DFT results

Formula	Symmetry	Functional	Result
Sr2CoZrO6	Fm-3m	r²SCAN+U	mean Bader charge (Sr) 1.63 e; mean Bader charge (Co) 1.75 e; mean Bader charge (Zr) 2.58 e; mean Bader charge (O) -1.26 e
Ru3RhGa4	Pmmm	DFT-r2SCAN	mean Bader basin volume (Ru) 16.2 Å³; mean Bader basin volume (Rh) 16.2 Å³; mean Bader basin volume (Ga) 10.7 Å³
tetragonal CoAcSr2O5	#140	r²SCAN+U shifted to the HSE06 gap	refractive index at 589 nm (across c) 2.06; refractive index at 589 nm (along c) 2.07
YCoBN	P4/nmm	DFT-r2SCAN	nearest neighbours (B–N) 1.52 Å; nearest neighbours (Co–B) 2.05 Å; nearest neighbours (Y–N) 2.36 Å